LAK on r²SCAN geometries gives a Ga atom (bonded to 4 O; 3.09 Å from the defect) at interstitial H (charge -1; as H on metal; nearest metals Zn at 1.7 Å, In at 1.9 Å, Ga at 3.1 Å, Ga at 3.4 Å and Zn at 3.4 Å) in reduced-density amorphous InGaZnO<sub>4</sub> (ρ = 5.53 g cm⁻³) (remark: such values missed their lab check; a learned potential made the glass; usually not the lowest form at this charge) a quadrupole coupling C_Q of ⁷¹Ga of -14.4 MHz.